Crystal & Method & Remark & Result \\
\hline
amorphous 61.9In2O3–30.5SiO2–7.6Ga2O3 (mol%) & r²SCAN+rVV10 & a learned potential made the glass & mass density ρ_m 5.880 g/cm^3; Young's modulus E 99.4 GPa; mean cation coordination number 5.16; mean bond distance 2.057 Å; energy of formation -2.04 eV/atom \\
amorphous Si0.78B0.22O0.685N0.804 & r²SCAN+rVV10 & a learned potential made the glass & mass density ρ_m 2.518 g/cm^3; Young's modulus E 136 GPa; mean cation coordination number 3.75; mean bond distance 1.650 Å; energy of formation -1.75 eV/atom \\
amorphous Al61Mg31Si8 oxide & r²SCAN+rVV10 & a learned potential made the glass & mass density ρ_m 3.045 g/cm^3; Young's modulus E 133 GPa; mean cation coordination number 4.56; mean bond distance 1.863 Å; energy of formation -3.13 eV/atom \\
amorphous As21Ge10Ga9Te60 & a learned potential & - & ρ_mass 5.252 g/cm^3; number density of atoms 29.89 atoms/nm³; mean number of nearest neighbours per atom 2.719 \\
amorphous 31.6Ta2O5–34.2TiO2–34.2WO3 (mol%) & r²SCAN+rVV10 & a learned potential made the glass & mass density ρ_m 6.234 g/cm^3; Young's modulus E 75.0 GPa; mean cation coordination number 5.43; mean bond distance 1.914 Å; energy of formation -2.84 eV/atom \\
amorphous Fe79P16Si5 & r²SCAN & a learned potential made the glass & mass density ρ_m 7.041 g/cm^3; mean number of nearest neighbours 12.2; mean bond distance 2.567 Å; energy of formation -0.0998 eV/atom \\
amorphous 34.2In2O3–38.9SnO2–16.1ZnO–10.7GeO2 (mol%) & r²SCAN+rVV10 & a learned potential made the glass & mass density ρ_m 6.491 g/cm^3; Young's modulus E 112 GPa; mean cation coordination number 5.55; mean bond distance 2.097 Å; energy of formation -1.76 eV/atom \\
amorphous Zn72Al18Sn10 oxide & r²SCAN+rVV10 & a learned potential made the glass & mass density ρ_m 5.173 g/cm^3; Young's modulus E 99.2 GPa; mean cation coordination number 4.35; mean bond distance 1.960 Å; energy of formation -1.91 eV/atom \\
amorphous Ge22Si7Sb5S52.8Se13.2 & a learned potential & - & ρ_mass 2.802 g/cm^3; number density of atoms 32.83 atoms/nm³; mean number of nearest neighbours per atom 2.637 \\
amorphous 90SiO2–10SrO (mol%) & a learned potential & - & ρ_mass 2.423 g/cm^3; number density of atoms 65.67 atoms/nm³; mean cation coordination number 4.235 \\
amorphous Sb24Ge11Te40S25 & r²SCAN+rVV10 & a learned potential made the glass & mass density ρ_m 4.941 g/cm^3; Young's modulus E 18.8 GPa; mean number of nearest neighbours 2.54; mean bond distance 2.639 Å; energy of formation -0.0789 eV/atom \\
amorphous In63Al29Zn8 oxide & r²SCAN+rVV10 & a learned potential made the glass & mass density ρ_m 5.796 g/cm^3; Young's modulus E 107 GPa; mean cation coordination number 5.08; mean bond distance 2.050 Å; energy of formation -2.17 eV/atom \\